Simulation summary

r²SCAN+rVV10 gives the reaction SiH4(g) → SiH3* + H* (dissociative adsorption) at the two atoms of one dimer (bare Ge and bare Ge) on otherwise chlorine-covered germanium (001)-(2×1) surface (periodic surface cell, 2.56 nm²) (remark: this method missed its lab check on barriers) a transition-state energy (relative to the separated reactants) of 0.01 eV and a reverse barrier of 1.77 eV.

binary-encounter-Bethe (BEB) theory on Hartree-Fock orbitals with an ωB97M-V threshold predicts that gaseous Sn(OH)3 (name: trihydroxotin) (remark: not checked against measurements) has a total electron-impact ionization cross section at 10 eV of 0.0753 Å², a total electron-impact ionization cross section at 12 eV of 0.248 Å², a total electron-impact ionization cross section at 15 eV of 0.760 Å², a total electron-impact ionization cross section at 20 eV of 2.40 Å², a total electron-impact ionization cross section at 30 eV of 5.10 Å² and a total electron-impact ionization cross section at 50 eV of 7.56 Å².

rev-vdW-DF2 on r²SCAN+rVV10 geometries predicts that the reaction Si-H + H2 → Si-H + H2 of one molecule with one Si-H bond in hydrogenated amorphous silicon nitride (a-SiN:H, 20 at.% H, Si₄₄N₆₂H₂₆ supercell) (cleavage of one typical 1.47 Å bond between the attacked Si (bonded to 1 H, 3 N) and H (bonded to 1 Si)) (remark: the same calculation in r2SCAN+rVV10 missed its lab check on reaction energies; the glass is a bond-switching model; an exchange, so it measures only a rearrangement of the glass) has a reaction energy (from the free gas and the empty glass, with the by-product removed to the gas, negative if favourable) of 0.00 eV.

RPBE//rev-vdW-DF2 gives the reaction CH2CHCHCHCHCHCC* → CHCHCHCHCHCHCC* + H* on Cu(111) (remark: not checked against measurements) a reaction energy (each species adsorbed separately) of 1.07 eV.

HSE06-D3//r²SCAN+rVV10 gives the N₂/wurtzite ZnO(10-10) adsorption system, fluorinated surface with 11.9 fluorine atoms/nm² (adsorbed without dissociation, 0.75/nm²) (remark: not checked against measurements; the surface is metastable, as it has a lower form) an adsorption energy (negative if bound) of -0.17 eV.

LC-ωPBE-D3(BJ)/SMD//B3LYP-D4 predicts that the aqueous cleavage of the Si-O bond of SiF3-OGe(OH)3 (a cluster model of SiGe's oxide) by HF (3 further explicit waters, etchant at 1 mol/L, associative path) (remark: this method missed its lab check; the change with temperature is unreliable) has a log10 of the Eyring rate per bond in s⁻¹ (80 °C, 1 mol/L of etchant) of 6.0.

r²SCAN ΔSCF on r²SCAN+rVV10 geometries gives a surface Ru atom (bonded to 6 Al and 4 Ru, and to P of the adsorbate; level with the adsorbate-free surface's top heavy atom; one of 2 alike) beside reacted PCl3 (split into P (on Al and Ru) and 3 × Cl (on Al and Ru)) on pristine RuAl (110) facet (surface coverage 1.00 nm⁻²) (remark: its lab check passed, but had no case like this; its calibration, in a metal, may not carry over; other products may be lower) a core-level Ru 3d5/2 binding energy (from the Fermi level, calibrated to one measured line) of 279.03 eV.

ωB97M(2)//PBE0-D3(BJ) predicts that the gas-phase reaction MoO2(Me-amd)2 + H2 → MoO2H(Me-amd) + HMe-amd (Me-amd: N,N'-dimethylacetamidinato) (remark: not checked against measurements) has a reaction enthalpy at 298 K of 80.9 kJ/mol.

LAK on r²SCAN geometries gives an H atom (neighbours Ga at 1.57 Å (which has 3 O), Zn at 2.08 Å (4 O); nearest O at 2.43 and 2.77 Å) at an O vacancy holding one H (charge -1; as H on metal; the missing O was bonded to 2 In, 1 Ga and 1 Zn; nearest metals Zn at 2.1 Å, Ga at 2.2 Å, In at 2.6 Å, Ga at 3.2 Å and In at 3.2 Å) in InGaZnO₄ in a low-density amorphous state at 4.75 g/cm³ (remark: such values missed their lab check, which had only other elements; a learned potential made the glass; it may ionize in a larger cell; metals trap two of the electrons, and in HSE06 such forms are almost never as stable as charge +1; includes a lasting rearrangement of the glass) a quadrupole coupling C_Q of ²H of 0.085 MHz and a field-gradient asymmetry η of 0.10.

DD-PBE0 on HSE06 geometries predicts that the vacancy-hydrogen pair (Va_O–Hᵢ) in sinoite (disilicon dinitride oxide) (charge -2, spin 1/2, about C1 symmetry, nucleus: H with 1 Si at 1.56 Å, part of the defect, 1.56 Å from the atom with the most spin) has an isotropic ¹H hyperfine coupling a of -20.5 MHz, an axial ¹H hyperfine coupling b (A∥ = a + 2b) of -3.62 MHz and a net spin on the atom (in its Voronoi cell) of 0.043 electrons.

DFT-r2SCAN gives slip by [001] on (110) in IrAl [No. 221] (3% compressive strain normal to the plane, including the work done against the constant normal stress) (remark: not checked against measurements; the true top may lie between two points) a unstable stacking fault energy (also relaxed sideways) of 1191 mJ/m² and a fraction of the slip at the energy's maximum (also relaxed sideways) of 0.73.

r²SCAN+rVV10 gives rutile TiO2 with 1 Zr for Ti in 8 formula units ((110) film clamped to the lattice of SnO2, space group Cm, the ideal rutile cell's axes a ≤ b) (remark: not checked against measurements; functionals give different space groups; for one orientation of the dopants) a lattice constant a of 4.616 Å, a lattice constant b of 4.616 Å, a lattice constant c of 3.201 Å, a volume per formula unit of 34.02 Å³ and a largest deviation of a cell angle from 90° of 4.0 degrees.

harmonic transition-state theory on RPBE//rev-vdW-DF2 predicts that the dissociation of adsorbed SiCH₂CHCH₂ into adsorbed CH₂CHCH₂ and Si on Co/Si-terminated CoSi(100) has a log10 of the forward rate constant in s⁻¹ (200 °C) of 3.5, a log10 of the forward rate constant in s⁻¹ (300 °C) of 5.0, a log10 of the forward rate constant in s⁻¹ (400 °C) of 6.1 and a log10 of the backward rate constant in s⁻¹ (300 °C, per site at unit coverages) of 5.2.

RPA+rSE@PBEsol//r²SCAN+rVV10 gives HCl adsorbed at bare 4H-SiC (11-20) (adsorbed without dissociation, 0.93/nm²) (remark: not checked against measurements; at best metastable, as a reacted form is lower in r2SCAN+rVV10) an adsorption energy (negative if bound) of -0.42 eV.

rev-vdW-DF2//r²SCAN+rVV10 gives H2S adsorbed on Si(100)-(2×1), with one Br on each dimer atom (coverage 0.85 per nm², intact) (remark: not checked against measurements) an adsorption energy (negative if bound) of -0.17 eV.

DFT-r2SCAN gives a germanium interstitial in zinc-blende SiGe (ordered alloy, lowest-energy configuration for each charge state) (remark: the same atoms are lower as another defect; not checked against measurements) a relaxation volume (charge 0) of 18.0 Å³, a slope of the formation energy with tensile biaxial strain in the (001) plane (charge 0, minimum over orientations) of -156 meV/%, a slope of the formation energy with tensile biaxial strain in the (001) plane (charge 0, maximum over orientations) of -107 meV/%, a slope of the formation energy with tensile strain under uniaxial stress along [110] (charge 0, minimum over orientations) of -128 meV/% and a slope of the formation energy with tensile strain under uniaxial stress along [110] (charge 0, maximum over orientations) of -22 meV/%.

r²SCAN-D4/SMD//B3LYP-D4 predicts that the aqueous oxidation of the Si-H bond of SiHF2-H by HO2⁻ (3 further explicit waters, etchant at 1 mol/L, an alternative to the lowest path found, multistep oxidation) (remark: this method missed its lab check; rough, as a constrained structure stands in for a saddle) has a Gibbs energy barrier at 25 °C (largest rise from the reactants or any minimum reached first) of 72.6 kJ/mol.

DFT-r2SCAN gives a Ga vacancy near the interface of Al2O3 on GaN(0001) (1.6 Å into the GaN from interface 2, the N face, (000-1), of GaN against Al2O3, at a site bonded to 4 N, Fermi level at the VBM of GaN, against α-Ga) (remark: one site in one model; not converged with the cell's size; not checked against measurements) a formation energy (charge -3) of 11.63 eV.

DFT-HSE06 gives an O vacancy with added Cl near the interface of orthorhombic Hf0.5Zr0.5O2(100) on amorphous SiO2 (offset 0.7 Å from interface no. 1 toward the interior of the orthorhombic Hf₀.₅Zr₀.₅O₂) (remark: one site in one model) a net spin moment (charge state +1) of 0.00 μB, a length of the Cl atom's shortest bond, to Zr (charge state +1) of 2.402 Å and an intrinsic atomic orbital (IAO) charge of the Cl atom (charge state +1) of -0.15 e.

r²SCAN+rVV10 on rescaled PBEsol geometries gives a (01-14)-oriented surface of Ti (titanium) [No. 194] (vicinal to (0001), no surface reconstruction) (remark: not checked against measurements) a surface energy of 2.45 J/m². Experiment gives Ti (phase not stated) a mean surface energy of 1.7 J/m² (high temperature, printed temperature unit doubtful).

ωB97M(2)//PBE0-D3(BJ) predicts that the gas-phase reaction GeMe3(iBu) → GeMe3 + iBu has a bond dissociation enthalpy at 298 K of 331.5 kJ/mol.

B2GP-PLYP-D3(BJ)//ωB97X-D3(BJ) predicts that the Fe + H dissociation channel of the isolated FeH molecule (remark: not checked against measurements; spin-contaminated) has a bond dissociation energy at 0 K of 1.52 eV.

PBE0-D3(BJ) on a saddle from the learned potential OrbMol-v2 gives the gas-phase reaction of RuCl₂(CO)₂ with H₂ giving the oxidative-addition product RuH₂Cl₂(CO)₂ (remark: not checked against measurements; DFT didn't confirm this saddle) a transition-state electronic energy relative to the separated reactants (singlet path, step 2 of 2) of 2.7 kJ/mol.

harmonic transition-state theory on RPBE//rev-vdW-DF2 predicts that C₂H₅* → CH₃* + CH₂* on Si/Ti-terminated Ti₅Si₃(0001) (remark: its magnetic state may differ from rev-vdW-DF2's; the program warned about an electronic state) has a log10 of the forward rate constant in s⁻¹ (200 °C) of 1.8, a log10 of the forward rate constant in s⁻¹ (300 °C) of 4.0, a log10 of the forward rate constant in s⁻¹ (400 °C) of 5.5 and a log10 of the backward rate constant in s⁻¹ (300 °C, per site at unit coverages) of -0.4.

optB86b-vdW gives a 4-layer stack of InSe in AbbA BccB AbbA BaaB stacking (stacking notation starts at the bottom, capitals mark anions) (remark: not checked against measurements) a spacing between the facing atomic planes of layers 1 and 2 (from the bottom) of 3.008 Å, a spacing between the facing atomic planes of layers 2 and 3 (from the bottom) of 3.004 Å and a spacing between the facing atomic planes of layers 3 and 4 (from the bottom) of 3.074 Å.

DFT-r2SCAN gives an O atom (bonded to 3 In; 2.67 Å from the defect) at an O vacancy holding one H (charge +1; as H on metal; the missing O was bonded to 3 In and 1 Ga; nearest metals Ga at 1.8 Å, In at 2.3 Å, In at 2.4 Å, In at 2.8 Å and In at 3.7 Å) in amorphous indium gallium oxide with an atomic In:Ga ratio of 3:1 (remark: not checked against measurements; a learned potential made the glass; without the cell's charged background, about 0.2 eV higher per unit of positive charge; with the core hole its sign may differ) an initial-state O 1s binding-energy shift (relative to its element's mean in the defect-free film) of -0.24 eV and an initial-state O 1s binding-energy shift (relative to the same atom without the defect) of 0.12 eV.

r²SCAN + T-matrix and Boltzmann transport gives carbon at an interstitial site in wurtzite aluminum nitride [No. 186] (direction-averaged, q = -2, n_def = 1e20 cm⁻³, carrier-phonon scattering not included) (remark: this method missed its lab check on dopants that give free carriers; the defect's scattering is probably a little low) a lattice thermal conductivity at 300 K (free paths limited by boundaries to 20 nm) of 26.3 W/(m K), a lattice thermal conductivity at 300 K (free paths limited by boundaries to 100 nm) of 51.6 W/(m K) and a lattice thermal conductivity at 300 K (free paths limited by boundaries to 1000 nm) of 85.4 W/(m K).

r²SCAN+rVV10 predicts that the etch step *Hf + *OH + HCl(g) + H2O(g) → *Hf-Cl + H2O(g) + H2O(g) (HCl turning OH into H2O, with H2O as the proton's relay) on aminated monoclinic HfO₂ (001), bearing 3.8 bridging NH₂ per nm² and 3.8 bridging OH per nm² (1.06 nm^2 surface supercell) (remark: not checked against measurements; a barrierless path may exist; other bonds change too; the surface is metastable, as it has a lower form) has a reverse barrier (from the adsorbed products) of 1.04 eV and an overall barrier (largest rise from any state to a later one, desorption included) of 2.71 eV.

HSE06 ΔSCF on r²SCAN geometries predicts that a Ga atom (neighbours O at 1.81, 1.83, 1.85 and 2.00 Å; nearest metal Ga at 2.83 Å; 2.19 Å from the defect) at an O vacancy (charge +2; the missing O was bonded to 2 In and 1 Ga; nearest metals In at 2.1 Å, In at 2.2 Å, Ga at 2.2 Å, In at 3.2 Å and In at 3.9 Å) in amorphous In-Ga-Zn oxide (In:Ga:Zn = 4:1:1) (remark: not checked against measurements; a learned potential made the glass; without the cell's charged background, about 0.2 eV higher per unit of positive charge) has a core-level Ga 2p binding-energy shift (relative to its element's mean in the defect-free film) of 0.45 eV.

PBE0-D3(BJ)//ωB97X-D3(BJ) gives the electron-attachment-induced cleavage of vapor-phase ScCl₂ into neutral ScCl and the atomic chlorine anion (remark: not checked against measurements; a ground state's spin is unsure) a thermochemical threshold energy at 0 K of 1.45 eV.

optB88-vdW//rev-vdW-DF2 predicts that the reaction SiHN(CH3)2* → N(CH3)2* + SiH* on Si-terminated TaSi2(10-12) (remark: not checked against measurements) has a reaction energy (each species adsorbed separately) of -0.31 eV.

HSE06 (relaxed in HSE06) gives F occupying the oxygen site in amorphous 5:1:3 In-Ga-Zn oxide (remark: a learned potential made the glass; not checked against measurements; the sites that gave a value needn't be typical) a standard deviation over sites of the reaction energy of filling the O vacancy (from ½F2, charge 0 when empty and +1 when filled, Fermi level at the conduction band minimum) of 0.40 eV and a standard deviation over sites of the reaction energy of filling the O vacancy (from ½F2, charge +2 when empty and +1 when filled, Fermi level at the conduction band minimum) of 0.30 eV.